* gaseous Al(OH)3, name: trihydroxoaluminium: ωB97M-V//ωB97X-D3(BJ) (remark: the ion is at best metastable) Al 3s share of the extra electron's orbital in the relaxed anion 30 %, Al 3p share of the extra electron's orbital in the relaxed anion 26 %, O 2p share of the extra electron's orbital in the relaxed anion 14 %, H 1s share of the extra electron's orbital in the relaxed anion 4 %, share of the extra electron's orbital in the relaxed anion that lies outside the free atoms' occupied shells 24 %, root-mean-square radius of the extra electron's orbital in the relaxed anion 2.5 Å
* Ir(111) with a quarter monolayer of O adsorbed at fcc hollows in a (2×2) pattern, surface Ir atom (bonded to 9 Ir, and to Co of the adsorbate; 1.2 Å below the adsorbate-free surface's top heavy atom; one of 2 alike) beside intact adsorbed CoCp(CO)2, θ = 0.98 nm⁻²: RPBE ΔSCF on r2SCAN+rVV10 geometries (remark: its lab check passed, but had no case like this; partly dissociated, with a bond stretched by over 18%; at best metastable, as a reacted form is lower; a bond of the surface opens) core-level Ir 4f7/2 binding energy (from the Fermi level, calibrated to one measured line) 60.50 eV, core-level Ir 4f7/2 binding-energy shift (relative to the substrate's own line) -0.31 eV
* reaction of H2O with SiH2(OH)(AsH2) in water to give SiH2(OH)2 and AsH3, 1 M undissociated species in pure water, implicit solvent only: LC-ωPBE-D3(BJ)/SMD//B3LYP-D4 (remark: checked against only a few measurements) Gibbs energy of reaction at 25 °C -74.6 kJ/mol
* gaseous AlMe2(iPr), name: isopropyldimethylaluminium: binary-encounter-Bethe (BEB) theory on Hartree-Fock orbitals with an ωB97M-V threshold (remark: not checked against measurements) peak total electron-impact ionization cross section 17.5 Å², electron energy at the peak of the ionization cross section 70 eV
* a-InGaZnO4 obtained at a quenching rate of 270 K ps⁻¹, O atom (bonded to 2 Ga and 1 Zn at 1.79 to 2.01 Å), defect-free, melt-quenched sample 2: r2SCAN with semicore states (remark: such values missed their lab check; a learned potential made the glass; the sign means little, as η is near 1) quadrupole coupling C_Q of ¹⁷O 5.04 MHz
* Si–Si cleavage step in silicon wet etching by aqueous OH⁻ with N(CH3)4⁺ (cluster model SiH2(SiH3)-SiH3), 1 M pre-complexed etchant, +3 explicit H2O, associative route: LC-ωPBE-D3(BJ)/SMD//B3LYP-D4 (remark: this method missed its lab check) Gibbs energy of the reactant complex relative to the separated reactants (25 °C) 28.5 kJ/mol, Gibbs energy of the first transition state relative to the separated reactants (Si-O forms, 25 °C) 52.8 kJ/mol, Gibbs energy of the first intermediate relative to the separated reactants (adduct, 25 °C) 38.1 kJ/mol, Gibbs energy of the second intermediate relative to the separated reactants (with the bond broken and a new group on the center, 25 °C) 49.5 kJ/mol, Gibbs energy of the product complex relative to the separated reactants (25 °C) -57.3 kJ/mol
* N_O defect in a-In-Ga-O (In/Ga = 1/2), O site, d(Ga–O) = 1.84, 1.88 Å and d(In–O) = 2.17 Å in the defect-free cell: HSE06 (remark: a learned potential made the glass; not checked against measurements, and a related check on crystals missed; a single hole may be bound too weakly; one site in one model) transition level below conduction band (0/-1) 0.91 eV, transition level above valence band (0/-1) 1.86 eV
* monoclinic zirconia, nitrogen–fluorine defect pair (N_O–F_O), charge 0, on the O site with 3 Zr at 2.05 to 2.16 Å and the O site with 4 Zr at 2.15 to 2.27 Å, atom: Zr with 5 O at 2.06 to 2.26 Å, 1 N at 2.12 Å and 1 F at 2.32 Å, 2.1 Å from the defect: r2SCAN ΔSCF (remark: such values missed their lab check, which had only other elements) core-level Zr 3d binding-energy shift (relative to the perfect crystal) -0.29 eV, initial-state part of the Zr 3d shift (relative to the perfect crystal) -0.17 eV, final-state (screening) part of the Zr 3d shift (relative to the perfect crystal) -0.12 eV
* the reaction SiH2I2* → SiHI2* + H* on Si-terminated tetragonal MoSi2(112) precovered with 12.1 O per nm², 1.24 nm² cell: rev-vdW-DF2 (remark: not checked against measurements; the surface itself rearranges; the layer has a lower arrangement that the search missed; may include a further rebuilding of the surface) reaction energy (each species adsorbed separately) -0.40 eV
* Ru(0001) with one hcp-bound O atom per four top-layer Ru atoms (2×2 periodicity), F atom (bonded to 2 Ru of the surface) of reacted hexafluorobutadiene (split into F (on Ru) and C4F5 (on O and Ru)), θ = 0.99 nm⁻²: RPBE ΔSCF on r2SCAN+rVV10 geometries (remark: not checked against measurements; other products may be lower) core-level F 1s binding-energy shift (relative to F bonded to C in gaseous C4F6, 1.31 Å from its heavy neighbour, after adding the adsorbate-free surface's work function) -6.64 eV
* 4H-SiC (space group P63mc), B on C's site next to F on C's site, 4H polytype, charge +1, spin 1/2, on the quasi-cubic site of C and the quasi-cubic site of C, about C1 symmetry, nucleus: Si with 3 C at 1.89 to 1.90 Å and 1 B at 1.96 Å, 6.32 Å from the atom with the most spin: PBEsol on HSE06 geometries (remark: this charge is never the stable one) net spin on the atom (in its Voronoi cell) 0.015 electrons
* bare copper(111), reaction AlHMe2 → AlHMe* + Me* (AlHMe2 = hydridodimethylaluminium), 0.88 nm² supercell: rev-vdW-DF2//r2SCAN+rVV10 (remark: r2SCAN+rVV10 missed its lab check on barriers) activation barrier (from the adsorbed state) 0.53 eV, transition-state energy (relative to the separated reactants) -0.85 eV
* one Au atom on a free-standing pristine NbS2 monolayer with the trigonal prismatic 1H structure, TS for passing through the sheet: rev-vdW-DF2 distance from the sheet's mid-plane 0.75 Å, Bader charge of Au -0.10 e, Hirshfeld moment of Au 0.00 μB, net spin moment 0 μB, shortest Au-S distance 2.34 Å, shortest Au-Nb distance 2.79 Å
* gas-phase reaction AlH(CH3)2 → AlH(CH2) + CH4: ωB97M-V//PBE0-D3(BJ) (remark: not checked against measurements) reaction enthalpy at 298 K 264.2 kJ/mol
* isolated neutral Zr–Re atom pair, lowest-energy electronic solution found, vs. two non-interacting atoms: scalar-relativistic CCSD(T) (remark: not checked against measurements) interaction energy (0.7 Å apart) 1036.2 eV, interaction energy (0.8 Å apart) 615.1 eV, interaction energy (0.9 Å apart) 367.9 eV, interaction energy (1 Å apart) 221.0 eV
* oxygen vacancy near the a-SiO2/β-Ga2O3(-201) interface, 1.4 Å into the amorphous SiO2 from interface 1, at a site bonded to 2 Si, Fermi level at the VBM of β-Ga2O3, against O2 molecules: r2SCAN (remark: one site in one model; not checked against measurements) formation energy (charge +1) 4.29 eV, formation energy (charge 0) 6.05 eV
* non-crystalline In–Ga–Zn oxide with [In]:[Ga]:[Zn] = 2:3:1, O atom (bonded to 3 In and 1 Ga; to 4 In without the defect; 2.84 Å from the defect) at interstitial H (charge -1; as H on metal; nearest metals Zn at 1.6 Å, Ga at 1.9 Å, Zn at 2.3 Å, Ga at 2.8 Å and Ga at 3.0 Å): HSE06 on r2SCAN geometries (remark: such values missed their lab check; a learned potential made the glass; usually not the lowest form at this charge) quadrupole coupling C_Q of ¹⁷O 1.70 MHz
* hexagonal lanthanum oxide, carbon dopant on an oxygen site, S = 1/2 center with charge -1, O site with CN = 6 and ⟨O–La⟩ = 2.73 Å, pseudo-D3d symmetry: PBEsol on HSE06 geometries net spin on all the C atoms 0.76 electrons, net spin on all the La atoms 0.14 electrons, net spin on all the O atoms 0.09 electrons
* gas-phase dissociative ionization e⁻ + IrCp(thf) → IrCp + THF⁺ + 2 e⁻, thf: tetrahydrofuran: ωB97M-V//ωB97X-D3(BJ) (remark: not checked against measurements; a ground state's spin is unsure) thermochemical threshold energy at 0 K 10.44 eV
* polar orthorhombic (Pca21) ZrO2 with Gd on 6.25% of the cation sites and Ta on 6.25% of the cation sites, stress-free, one quasi-random Zr28Gd2Ta2O64 cell, single domain, axis 1 the long one and 3 along the polarization as counted from fluorite: LDA (remark: not checked against measurements) elastic constant C11 391 GPa, elastic constant C22 387 GPa, elastic constant C33 362 GPa, elastic constant C23 132 GPa, elastic constant C13 128 GPa, elastic constant C12 163 GPa
* TiN(100) (bare) versus OH-terminated a-SiO2 at 4.1 per nm², initial uptake of WF6 after the inhibitor (dimethylamino)trimethylsilane (100 Pa; a full layer wherever it stays), at 10 Pa precursor: transition-state theory on rev-vdW-DF2//r2SCAN+rVV10 (no better than guessing on published processes) (remark: this method missed its lab check on sticking probabilities; first steps on ideal surfaces, not a film's selectivity; one patch of a glass that a learned potential made; the limits are for a further step that takes 1 s or no time; the slab has a lower form; this approach missed its lab check on selectivity) lower limit of log10 of the uptake rate on TiN(100) over that on SiO2 (250 °C) 13.7, upper limit of log10 of the uptake rate on TiN(100) over that on SiO2 (250 °C) 19.5
* Ti at the coincidence interface of Rh(111) with Al-terminated α-Al2O3(0001), one solute atom per 0.75 nm², matched at 3:1 surface cells, rotated by 30°, Al2O3 strained by -2.2% and -2.2%: PBEsol (remark: not checked against measurements; an idealized interface, with no sites tried inside the Al2O3; the cell's two interfaces act on each other across the thin layer) segregation energy from a substitutional site in bulk Rh (negative if bound) (most stable site) -0.39 eV
* YAuGe (space group P63mc), r2SCAN structure: r2SCAN + SOC + Boltzmann transport with a constant relaxation time (remark: the same calculation in r2SCAN missed its lab check on Hall coefficients for a constant mean free path; the mean Hall coefficient's sign depends on the scattering that is assumed; so anisotropic that a polycrystal's value can lie far from the mean) ordinary weak-field Hall coefficient at 295 K (negative if electron-like) (field along a) 171 ×10⁻¹⁰ m³/C, ordinary weak-field Hall coefficient at 295 K (negative if electron-like) (field along c) 219 ×10⁻¹⁰ m³/C, ordinary weak-field Hall coefficient at 295 K (negative if electron-like) (averaged over directions) 187 ×10⁻¹⁰ m³/C
* gas-phase reaction BBr3 + H2S → BBr2(SH) + HBr: ωB97M(2)//PBE0-D3(BJ) (remark: not checked against measurements) reaction enthalpy at 298 K -5.9 kJ/mol
* bulk Ge (Fd-3m) containing As_Ge defects at a site fraction of 0.781% (3.4×10²⁰ cm⁻³), periodic charge-neutral doping, pristine r2SCAN lattice constants, SOC not included, using the L-valley conduction band edge: HSE06 on r2SCAN geometries (remark: this method missed its lab check; the band edge that is followed isn't the host's outermost in this method) calculated change in the band gap (undoped host with as many electrons in jellium) -0.015 eV
* amorphous HfO2 with 6.7 OH per nm², dichlorobis(cyclopentadienyl)hafnium adsorbed on a full inhibitor layer of acetylacetone (enol) (bound by Hacac + OH* → C5H7O2* + H2O; 3.3 per nm²), less one molecule per cell,, 1.19 nm² cell, gas at 10 Pa: transition-state theory on ωB97M-V//r2SCAN+rVV10 (remark: not checked against measurements; one patch of a glass that a learned potential made; with estimated vibrations) log10 of the equilibrium fractional coverage by the intact molecule, ignoring reactions (250 °C) -7.1
* gas-phase reaction SbMe2(SH) → SbMe2 + SH: a collision-limit estimate on ωB97M-V//PBE0-D3(BJ) (remark: not checked against measurements) log10 of an upper bound on the high-pressure rate constant in s⁻¹ (200 °C) -12.2, log10 of an upper bound on the high-pressure rate constant in s⁻¹ (300 °C) -7.1, log10 of an upper bound on the high-pressure rate constant in s⁻¹ (400 °C) -3.5
* bare Co(0001) versus methylated amorphous SiO2 (a model of SiOCH), with 2.8 Si-CH3 and 1.4 OH per nm², initial uptake of bis(ethylcyclopentadienyl)ruthenium after the inhibitor 3-hexyne (100 Pa; a full layer wherever it stays), at 10 Pa precursor: transition-state theory on optB88-vdW//r2SCAN+rVV10 (no better than guessing on published processes) (remark: r2SCAN+rVV10 missed its lab check on sticking probabilities; first steps on ideal surfaces, not a film's selectivity; one patch of a glass that a learned potential made; the slab may have a lower form; this approach missed its lab check on selectivity; uptake on Co(0001) is rough; uptake on SiOCH may be too high) log10 of the uptake rate on Co(0001) over that on SiOCH (250 °C) -2.2, log10 of the uptake rate on Co(0001) over that on SiOCH (350 °C) -2.7
* gas-phase dissociation Ga(OMe) → Ga + OCH3: B2GP-PLYP-D3(BJ)//ωB97X-D3(BJ) (remark: not checked against measurements) bond dissociation energy at 0 K 4.15 eV
* gaseous SiBr(NMe2)3, name: bromotris(dimethylamino)silane: B2GP-PLYP-D3(BJ)//ωB97X-D3(BJ) (remark: not checked against measurements; the ion is at best metastable; a dipole-bound anion wouldn't show in this basis) adiabatic electron affinity -0.73 eV
* H2 on CH3-covered, Al-terminated θ-CuAl2(001) (CH3 coverage 8.2 nm⁻²), surface cell area 1.46 nm²: optB88-vdW//rev-vdW-DF2 (remark: the same calculation in rev-vdW-DF2 missed its lab check on clean surfaces) adsorption energy (negative if bound) -0.08 eV, change in adsorption energy from the clean surface (positive if weaker) -0.01 eV
* (2×1)-reconstructed Si(100) surface with each dimer atom capped by a single H, gain peak (mostly the N-C stretch of CH2 bonded to C and N) in the infrared difference spectrum (after less before, reacting groups only, field normal to the surface, 20 cm-1 line width) of the step Si-H* + Hf(NEtMe)4 → Si-Hf(NEtMe)3* + HNEtMe, cell area 1.2 nm²: r2SCAN+rVV10 (remark: the product may have lower forms) harmonic wavenumber 1177 cm-1